DFT results

Task: estimate the r²SCAN+D3(BJ) result for S on the Cl site (site 2 of 2) in Cl4 Hg1 Ti2 (P1̄) (substituted fraction x = 1/16) (remark: doubtful: the cell isn't fully relaxed).
Answer: net spin moment of the cell 5 μB and largest spin moment on one atom 1.260 μB

Task: estimate the TASK result for Ag on the Ge site in Ge2 N2 O1 (Cm) (substituted fraction x = 1/12).
Answer: net spin moment of the cell 1 μB and largest spin moment on one atom 0.377 μB

Q: What does TM give for Pb on the Rh site in O4 Rh1 Sc1 Zn1 (Imma) (substituted fraction x = 1/4) (remark: doubtful)?
A: The net spin moment of the cell is 0.207 μB and the largest spin moment on one atom is 0.045 μB.

Q: What does GGA-PBEsol give for a neutral Br monovacancy (next to 1 Cd and 2 V) in a sheet of Br6 Cd1 V2 (27-site supercell) (remark: not the ground state)?
A: The net spin moment of the cell is 17 μB and the largest spin moment on one atom is 2.535 μB.

Task: estimate the rVV10 result for Bi substituting for Hf in HfCl2Br2 (P2/c) (1 in 6) (remark: doubtful).
Answer: net spin moment of the cell 0.080 μB and largest spin moment on one atom 0.015 μB

Task: estimate the TASK result for a neutral O monovacancy (6-fold site) in dicalcium manganate (Cmce) (28-site supercell) (remark: not the ground state).
Answer: net spin moment of the cell 14 μB and largest spin moment on one atom 3.668 μB

Q: What does rVV10 give for a neutral I monovacancy (site 1 of 2) in Br1 I2 Nb1 O1 (C2) (30-site supercell)?
A: The net spin moment of the cell is 1 μB.

Q: What does GGA-PBEsol give for a neutral Sr monovacancy (site 2 of 2) in O9 Sn1 Sr3 Ti2 (P3̄m1) (30-site supercell) (remark: doubtful: the moment doesn't fit the electron count, so bands are partly filled on this k-mesh)?
A: The net spin moment of the cell is 0.762 μB and the largest spin moment on one atom is 0.121 μB.

Task: estimate the WC result for O on the F site in rutile magnesium fluoride (P4₂/mnm) (12.5% O-doped).
Answer: net spin moment of the cell 1 μB and largest spin moment on one atom 0.790 μB

Q: What does optB88-vdW give for As on the Te site (site 4 of 6) in Bi1 Sb1 Sc2 Te6 (P1) (substituted fraction x = 1/18) (remark: doubtful: the moment doesn't fit the electron count, so bands are partly filled on this k-mesh)?
A: The net spin moment of the cell is 0.648 μB and the largest spin moment on one atom is 0.166 μB.

Task: estimate the r²SCAN+rVV10 result for Cl on the Se site (next to 3 Ti) in S2 Se4 Sn2 Ti1 (P3̄m1) (substituted fraction x = 1/16) (remark: doubtful).
Answer: net spin moment of the cell 1 μB

Q: What does MGGAC give for Si on the B site in B1 Li1 O3 Sr1 (P2₁/c) (substituted fraction x = 1/4)?
A: The net spin moment of the cell is 1 μB and the largest spin moment on one atom is 0.183 μB.

Task: estimate the GGA-PBEsol result for Mg substituting for Ag (site 1 of 2) in AgCrTiS4 (P2/m) (1 in 4) (remark: doubtful: the moment doesn't fit the electron count, so bands are partly filled on this k-mesh).
Answer: net spin moment of the cell 11.41 μB and largest spin moment on one atom 2.486 μB

Q: What does optB88-vdW give for Na on the Ca site in calcium pyroniobate (C2/m) (substituted fraction x = 1/6)?
A: The net spin moment of the cell is 0.999 μB and the largest spin moment on one atom is 0.109 μB.

Task: estimate the r²SCAN result for P on the O site (site 6 of 8) in Al2 Nb1 O8 Ta1 (Cm) (12.5% P-doped).
Answer: net spin moment of the cell 1 μB and largest spin moment on one atom 0.373 μB

Task: estimate the DFT-LDA result for a neutral Zn vacancy (site 1 of 2) in Mg3Zn4O7 (C2/m) (42-atom cell) (remark: doubtful: the moment doesn't fit the electron count, so bands are partly filled on this k-mesh).
Answer: net spin moment of the cell 1.74 μB and largest spin moment on one atom 0.168 μB

Task: estimate the r²SCAN+rVV10 result for neutral H in an interstitial position in C4 Co1 Hg1 N4 S4 (C2) (28-site supercell) (remark: doubtful: it relaxed to a cell whose proportions differ from the given one's by over 8%).
Answer: net spin moment of the cell 5 μB and largest spin moment on one atom 2.473 μB

Q: What does HSE give for Ta on the Zr site in barium zirconate (R3̄c) (substituted fraction x = 1/6) (remark: doubtful)?
A: The net spin moment of the cell is 0.500 μB and the largest spin moment on one atom is 0.146 μB.

Task: estimate the GGA-PBEsol result for F on the O site (next to 1 Ni and 3 Sc) in Ca1 Ni1 O8 Sc4 (R3m) (substituted fraction x = 1/16).
Answer: net spin moment of the cell 3 μB and largest spin moment on one atom 1.485 μB

Q: What does r²SCAN give for a neutral O vacancy (site 1 of 3) in Zn2V3O8 (C2/m) (26-atom cell) (remark: doubtful: the cells may be in different spin or electronic states, so their differences needn't come from the stated change)?
A: The net spin moment of the cell is 2 μB and the largest spin moment on one atom is 0.905 μB.

Q: What does HLE17 give for N on the O site in Ac2 Mg1 Ni1 O6 (Fm3̄m) (substituted fraction x = 1/24)?
A: The net spin moment of the cell is 1.098 μB and the largest spin moment on one atom is 0.793 μB.

Q: What does PBEsol+SOC give for a neutral N monovacancy in Ag3 C6 K2 N6 Na1 (P3̄1m) (36-site supercell)?
A: The net spin moment of the cell is 2.997 μB and the largest orbital moment on one atom, in size is 0.002 μB.

Task: estimate the DD-r²SCANH result for Zn on the Bi site in Bi2 Ge3 O9 (P6₃/m) (substituted fraction x = 1/4) (remark: doubtful).
Answer: net spin moment of the cell 1 μB

Q: What does HSE give for Ir on the Ru site in Ba3 Ni1 O9 Ru2 (P3̄m1) (substituted fraction x = 1/4) (remark: not the ground state; doubtful)?
A: The net spin moment of the cell is 3 μB and the largest spin moment on one atom is 1.916 μB.